Q: What does RPBE//r2SCAN+rVV10 give for Ge(110), with one H on each top Ge atom, after adsorbing 17.7 O per nm² (1.36 nm² cell) (remark: a rebuilt layer, which a real surface needn't reach; r2SCAN+rVV10 missed its lab check on level shifts)?
A: The vacuum potential energy step change from the unmodified surface, relative to the deep-slab potential is 1.84 eV.